Calculated properties

| crystal | space group | case | functional | remark | computed energy band gap [eV] | measured |
|---|---|---|---|---|---|---|
| BaCaSi | Pnma, orthorhombic | - | HSE06 | - | 0.7 | - |
| Sc2Co3Ga | P63/mmc | - | HSE06 | - | 0.0 | - |
| Ba2CaS3 | Immm | (100) surface, 8.6 Å film | r²SCAN | - | 2.7 | - |
| (110) ZrMoO4 surface | I41/amd, tetragonal | 7.0 Å film | HSE06 | doubtful: two programs disagree under PBEsol | 2.5 | - |
| Cs2PuO2Br4 | C2/m, monoclinic | - | HSE06 | - | 2.1 | - |
| ordered Zr3Mo1.5W0.5 | Amm2, orthorhombic | - | HSE06 | - | 0.0 | - |
| (100) Nb6PtGa surface | I4/mmm, tetragonal | 7.1 Å film | HSE12s | - | 0.0 | - |
| W5Ag | - | film, in (010) orientation,, about 14 Å thick ({100} on the underlying cubic axes), with Re for the outermost W | HSE06 | - | 0.0 | - |
| (0001) Sr3CoC3N3 surface | P63/m, hexagonal | 8.0 Å film | r2SCAN+rVV10 | - | 0.4 | - |
| ordered W3Se1.5S0.5 | Amm2, orthorhombic | - | OFR2 | - | 0.0 | - |
| (010) RbSr2TaO5 surface | Immm, orthorhombic | 6.2 Å film | r²SCAN | - | 2.7 | - |
| Cd2ZnS2Te | Imm2 | - | SG4 | - | 0.5 | - |
| AlSiCN | P3m1, trigonal | - | PBE0 | - | 5.2 | - |
| alpha-V2O5 | Pmmn | - | HSE06 | doubtful: it relaxed to a cell whose proportions differ from the given one's by over 8% | 3.7 | band gap = 2.23 eV |
| (11-20) Li2Ba2SbBi surface | P-6m2, hexagonal | 7.4 Å film | r²SCAN | - | 0.5 | - |
| PNF2 | Cmc21, orthorhombic | - | DD-RSH-CAM | - | 10.7 | - |